First-principles data

the second transition state in the aqueous cleavage of the Al-Sb bond of AlCl2(H2O)-SbH2 (a cluster model of AlSb) by HF, 3 further explicit waters, etchant at 1 mol/L, a path on which the metal first binds the new group; at this point: Al-Sb breaks and 2 H transfers by B3LYP-D4/C-PCM -> Al–Sb_LG distance (LG: leaving group) 2.802 Å, modulus of the imaginary frequency ω_i 1179 cm^-1